Crystal & Space group & Case & Theory & Remark & Defect formation energy [eV] \\
\hline
La4MgOS6 & P63mc & neutral S vacancy (5-fold site), 24-atom cell, from the pure elements & PBE+D3 & doubtful: it includes the strain energy of another functional's geometry & 4.39 \\
HZO & P-4m2 & neutral hafnium vacancy (V$_{Hf}$), vs. pure elements, 24 atoms/cell & LDA & doubtful: it includes the strain energy of another functional's geometry & 17.76 \\
Nb$_{5}$Se$_{4}$ & I4/m & neutral niobium self-interstitial (Nb$_{i}$), 27-atom simulation cell, Nb-rich chemical potentials & PBEsol & - & 2.69 \\
Ge$_{7}$Si$_{3}$ & Cm & neutral germanium-on-silicon antisite defect (Ge$_{Si}$) (site 2 of 3), 30-atom simulation cell, Si-rich chemical potentials & PBEsol & - & -0.06 \\
MgO$_{4}$Sc$_{2}$ & Fd-3m & neutral scandium vacancy (V$_{Sc}$), vs. pure elements, 28 atoms/cell & AM05 & doubtful: it includes the strain energy of another functional's geometry & 13.48 \\
Ba$_{3}$Mo$_{4}$O$_{16}$Sr & P1 & neutral oxygen vacancy (V$_{O}$) (site 16 of 16), vs. pure elements, 24 atoms/cell & r2SCAN+rVV10 & - & 5.40 \\
TeSe5 & P1 & neutral Se vacancy (site 5 of 5), 30-atom cell, Te-rich & PBE+D3 & - & 1.17 \\
Ag$_{6}$InSn & P4/mmm & neutral silver vacancy (V$_{Ag}$) (next to 8 Ag and 4 In), vs. pure elements, 32 atoms/cell & PET-OMAD-S (machine-learned potential) & - & 0.62 \\
Cd$_{2}$MgSe$_{4}$Zn & I-4 & neutral magnesium-on-zinc antisite defect (Mg$_{Zn}$), vs. pure elements, 32 atoms/cell & PBE & - & -1.10 \\
GeSb$_{2}$Se$_{4}$ & R3m & neutral selenium vacancy (V$_{Se}$) (next to 3 Ge), vs. pure elements, 28 atoms/cell & rev-vdW-DF2 & - & 2.00 \\
Co3NiSi4 & R3 & neutral Ni vacancy, 32-atom cell, from the pure elements & PBE & - & 1.09 \\
Al$_{2}$AsP & P-4m2 & neutral interstitial lithium (Li$_{i}$), vs. pure elements, 64 atoms/cell & PBE+D3(BJ) & doubtful: it includes the strain energy of another functional's geometry & 0.05 \\
LiBeAs & P4/nmm & neutral H interstitial, 48-atom cell, from the pure elements & LDA & doubtful: it includes the strain energy of another functional's geometry & 1.32 \\
CGe$_{2}$Si$_{5}$ & Pm & neutral carbon vacancy (V$_{C}$), vs. pure elements, 32 atoms/cell & PET-MAD-S 1.6 (machine-learned potential) & - & -0.58 \\
Mo$_{4}$S$_{4}$Se$_{3}$Te & P3m1 & neutral molybdenum vacancy (V$_{Mo}$) (site 3 of 4), vs. pure elements, 36 atoms/cell & MACE-MPA-0+D3(BJ) (machine-learned potential) & - & 4.38 \\
Al$_{5}$AsP$_{4}$ & R3m & neutral phosphorus vacancy (V$_{P}$) (site 1 of 4), vs. pure elements, 30 atoms/cell & PET-OMat-S+D3(BJ) (machine-learned potential) & - & 4.04 \\
CNTa$_{4}$ & P-3m1 & neutral carbon-on-nitrogen antisite defect (C$_{N}$), vs. pure elements, 24 atoms/cell & WC & doubtful: it includes the strain energy of another functional's geometry & 1.06 \\
AgLi$_{3}$ & Fm-3m & neutral lithium-on-silver antisite defect (Li$_{Ag}$), 32-atom simulation cell, Ag-rich chemical potentials & LDA & - & 0.88 \\
TaNb2N3 & P-6m2 & neutral Nb-on-Ta antisite, 24-atom cell, from the pure elements & PBE & doubtful: it includes the strain energy of another functional's geometry & -0.05 \\
Al$_{2}$As$_{6}$Ga$_{5}$P & R3m & neutral phosphorus self-interstitial (P$_{i}$), vs. pure elements, 42 atoms/cell & PET-OMat-S (machine-learned potential) & - & 2.93 \\
InAlN2 & P3m1 & neutral Cu interstitial, 36-atom cell, from the pure elements & SevenNet-0 (machine-learned potential) & - & 3.16 \\
galena (lead sulfide) & - & neutral sulfur vacancy (V$_{S}$), 32-atom simulation cell, Pb-rich chemical potentials & r2SCAN & doubtful: it includes the strain energy of another functional's geometry & 1.13 \\
CaCu$_{4}$Ge$_{4}$La & C2/m & neutral lanthanum self-interstitial (La$_{i}$), vs. pure elements, 30 atoms/cell & r2SCAN & doubtful: it includes the strain energy of another functional's geometry & 1.41 \\
Co$_{2}$Ir & Immm & neutral iridium vacancy (V$_{Ir}$), in-plane strain: +4.5% biaxial, plane: (010), cell size: 24 atoms, μ_Co at the Co-rich limit & r2SCAN & doubtful: it includes the strain energy of another functional's geometry & 1.87 \\
Co$_{4}$NiSi$_{10}$ & C2/m & neutral silicon self-interstitial (Si$_{i}$), vs. pure elements, 45 atoms/cell & LDA & doubtful: it includes the strain energy of another functional's geometry & 1.71 \\
trigonal tellurium & P3$_{2}$21 & neutral interstitial hydrogen (H$_{i}$), vs. pure elements, 27 atoms/cell & revPBE+D3(BJ) & doubtful: it includes the strain energy of another functional's geometry & 1.11 \\
GeNi$_{2}$Pt$_{2}$Si$_{3}$ & Pm & neutral silicon vacancy (V$_{Si}$) (next to 4 Ni, 2 Pt and 2 Si), vs. pure elements, 32 atoms/cell & PBE & doubtful: it includes the strain energy of another functional's geometry & 1.31 \\
Nb$_{2}$Ru$_{9}$Ta & P4/mmm & neutral tantalum-on-niobium antisite defect (Ta$_{Nb}$), vs. pure elements, 24 atoms/cell & PBE & - & -0.18 \\
GeO$_{4}$Si & Cmmm & neutral germanium-on-silicon antisite defect (Ge$_{Si}$), vs. pure elements, 24 atoms/cell & PBEsol & - & 3.18 \\
rhombohedral chromium(III) chloride & - & neutral chlorine vacancy (V$_{Cl}$), 32-atom simulation cell, Cl-rich chemical potentials & rev-vdW-DF2 & - & 2.77 \\
HfS$_{4}$Se$_{2}$Sn$_{2}$ & P3m1 & neutral selenium-on-tin antisite defect (Se$_{Sn}$) (next to 3 S and 3 Se), vs. pure elements, 36 atoms/cell & r2SCAN+rVV10 & doubtful: it includes the strain energy of another functional's geometry & 2.14 \\
TiHfCN & R3m & neutral C vacancy, 28-atom cell, from the pure elements & PET-OMat-S (machine-learned potential) & - & 1.52 \\